Q: What does HSE06 give for RbKMgGeO4 (I-4) (remark: doubtful: it includes the strain energy of another functional's geometry)?
A: The mixing energy relative to K2MgGeO4 and Rb2MgGeO4 in the I-4 structure is 9.940 meV per atom.